DFT results

Calculations on LiScSTe (Cc) with PBEsol yield a total (electronic + ionic) dielectric constant of 9.
With PBEsol, we obtain for AgTlSnF6 (P312) a total (electronic + ionic) dielectric constant of 8.
Calculations on NaScRuH6 (F-43m) with PBEsol yield a total (electronic + ionic) dielectric constant of 17.
With r2SCAN+D3(BJ)-ATM, we obtain for Au3NbSe3Te (R3m) a total (electronic + ionic) dielectric constant of 9.